Computed values

At the r2SCAN level, Mg at the Σ11 (113)[1-10] symmetric tilt grain boundary of fcc Rh (0.84 nm² per solute atom) (remark: this method missed its lab check) shows a ΔE_seg for the most stable segregation site, bulk Rh substitutional reference (negative = attractive) of -0.20 eV.
According to r2SCAN, Cl at the coincidence interface of Rh(111) with N-terminated TiN(111) (substituting for Rh 1.0 Å from the interface plane, one solute atom per 1.00 nm², matched at 16:13 surface cells, rotated by 13.9°, TiN strained by -0.4% and -0.4%) (remark: not checked against measurements; an idealized interface, with no sites tried inside the TiN) has a ΔE_seg (bulk Rh substitutional reference, negative = exothermic segregation) of -0.45 eV.
At the r2SCAN level, Ru at the Rh(111)/α-quartz SiO2(0001) coincidence interface with O-terminated SiO2 (Rh replaced by a solute atom 1.0 Å from the interface, coverage one solute per 0.81 nm², 13 and 4 surface cells matched, relative rotation 13.9°, SiO2 strained -1.5% and -1.5%) (remark: not checked against measurements; an idealized interface, with no sites tried inside the SiO2) shows a ΔE_seg (bulk Rh substitutional reference, negative = exothermic segregation) of -0.01 eV.